{"formula": "a-ZnSnO3", "case": "reaction Zn-O + HCl → Zn-Cl + H-O of one molecule with one Zn-O bond, single representative site, bond length 2.1 Å, nearest neighbors 6 O for the attacked Zn and 3 Zn and 1 Sn for the leaving O, whose other bonds lie at 89°, 107° and 148° to the breaking bond", "xc": "PBE0-D3(BJ) on r2SCAN+rVV10 geometries", "remark": "a learned potential made the glass", "calculated gamma-point energy gap of the simulation cell before exposure to the molecule [eV]": 3.13}
{"formula": "a-LaAlO3", "case": "reaction La-O + HBr → La-Br + H-O of one molecule with one La-O bond, at a representative 2.67 Å La–O bond, with the attacked La coordinated by 7 O, and the leaving O by 1 Al and 3 La at 100°, 102° and 103° to that bond", "xc": "PBE0-D3(BJ) on r2SCAN+rVV10 geometries", "remark": "a learned potential made the glass; the molecule falls apart with no barrier", "calculated Eg(Γ) of the product cell [eV]": 5.75}
{"formula": "Si32C16O48H32 supercell representing OSG (SiCOH) with one CH2 bridge per three oxygen bridges", "case": "reaction Si-O + H2S → Si-SH + H-O of one molecule with one Si-O bond, one site picked for a low-lying TS, d(Si–O) = 1.64 Å, ∠Si–O–Si = 135°, attacked Si bound to 3 O + 1 C, leaving O to 2 Si", "xc": "PBE0-D3(BJ) on r2SCAN+rVV10 geometries", "remark": "the glass is a bond-switching model", "calculated gamma-point energy gap of the simulation cell before exposure to the molecule [eV]": 7.01, "calculated Eg (supercell, Γ, pre-reaction complex) [eV]": 6.64, "calculated supercell bandgap at the Γ point in the transition state [eV]": 6.34, "calculated Eg(Γ) of the product cell [eV]": 7.03}
{"formula": "a-SrTiO3", "case": "reaction Ti-O + NH3 → Ti-NH2 + H-O of one molecule with one Ti-O bond, at one 1.98 Å bond picked for a low transition state and for a low product, with the attacked Ti bonded to 5 O, and the leaving O to 3 Ti and 1 Sr at angles of 96°, 107° and 156° to the bond", "xc": "PBE0-D3(BJ) on r2SCAN+rVV10 geometries", "remark": "a learned potential made the glass; the attacked bond doesn't fully break", "calculated supercell bandgap at the Γ point in the transition state [eV]": 5.53, "calculated Eg(Γ) of the product cell [eV]": 5.55}
{"formula": "SiCO glass without hydrogen (carbon content 9 at.%, represented by Si42C10O64)", "case": "reaction Si-C + H2S → Si-SH + H-C of one molecule with one Si-C bond, for a single site chosen for its low-energy transition state, bond length 1.94 Å, the Si under attack bound to 3 O and 1 C and the departing C to 4 Si, Si–C–Si angles to the bond 106°, 110° and 114°", "xc": "PBE0-D3(BJ) on r2SCAN+rVV10 geometries", "remark": "the glass is a bond-switching model", "calculated gamma-point energy gap of the simulation cell before exposure to the molecule [eV]": 7.16, "calculated Eg (supercell, Γ, pre-reaction complex) [eV]": 5.88, "calculated supercell bandgap at the Γ point in the transition state [eV]": 5.46, "calculated Eg(Γ) of the product cell [eV]": 6.66}